At the PET-OMat-S (machine-learned potential) level, BaMg₂AgIn (I4mm, #107) shows an elastic tensor component C11 of 32.18 GPa, an elastic tensor component C12 of 33.19 GPa, an elastic tensor component C13 of 30.48 GPa, an elastic tensor component C33 of 37.63 GPa and an elastic tensor component C44 of 16.61 GPa.
At the PBEsol level, RbMgSb (P4/nmm) shows a bulk modulus of 22 GPa.
At the r2SCAN level, BaPtBi₃(010) surface (Pmn2₁, #31) (13.1 Å thick layer) shows a work function of 3.17 eV.
According to SevenNet-0 (machine-learned potential), a tin-on-gallium substitution (next to 4 As) in ordered GaP₀.₃₇₅As₀.₃₇₅Sb₀.₂₅ (Amm2, #38) (substituted fraction x = 1/16) has a substitutional energy of 0.62 eV.
According to PBEsol, a neutral carbon-site vacancy (site 2 of 4) in NbTi₅C₆ (P2/m, #10) (24-atom supercell) has an electronic density of states near the Fermi level (within about 0.4 eV) of 0.267 states/eV per atom.
At the LDA level, the (010) surface of Au3In2Bi (Cmcm) (3.8 Å film) (remark: doubtful: it includes the strain energy of another functional's geometry) shows a surface energy σ of 0.83 J/m^2.
At the v2-sregTM level, TiTaO₄(001) surface (P2/c, #13) (7.5 Å thick layer) shows a work function of 3.83 eV.
At the PET-OMat-S (machine-learned potential) level, LaHfAs₂ (R3̄m, #166) (remark: without LO-TO splitting) shows a highest-frequency Γ mode without LO–TO splitting of 204 cm-1.
At the HSE06 level, MgTi(101) surface (P4/nmm, #129) (8.2 Å thick layer) shows an electronic density of states near the Fermi level (within about 0.2 eV) of 0.535 states/eV per atom.
At the PBEsol level, Y₃AlInN₅ (Imm2, #44) shows an E_form of -1.17 eV atom⁻¹.
According to r2SCAN, a neutral hafnium-site vacancy in ScHf₃N₄ (Pm3̄m, #221) (32-atom supercell) has an electronic density of states near the Fermi level (within about 0.4 eV) of 0.222 states/eV per atom.
According to HSEsol, CoAuSn₂ (P3̄m1, #164) has an electronic density of states near the Fermi level (within about 0.4 eV) of 0.378 states/eV per atom.
At the rVV10 level, a neutral Te interstitial in MnTe2 (Cmcm) (24-atom cell) shows an electronic density of states near the Fermi level (within about 0.4 eV) of 0.475 states/eV per atom, a degree of spin polarisation around E_F of 2.99 %, a net μ_spin per cell of 2.224 μ_B and a maximum local spin moment of 3.341 μ_B.
At the PET-OMat-S (machine-learned potential) level, RuCo₄Ni₂ (I4mm, #107) shows an average volume per atom of 11.3 A^3/atom.
At the EAM (force field) level, MoNiCu (P6̄m2, #187) shows an elastic tensor component C44 of 23.63 GPa, a Poisson's ratio ν_H in the Hill approximation of 0.340, a speed of sound (longitudinal, polycrystalline) of 4.562 km s⁻¹, a speed of sound (shear waves, polycrystal) of 2.244 km s⁻¹ and an elastic-constant Debye temperature T_D of 314.8 K.
At the HISS level, CoCuO₃(112̄0) surface (R3̄, #148) (4.8 Å thick layer) shows a net spin moment of 0.60 μB per atom.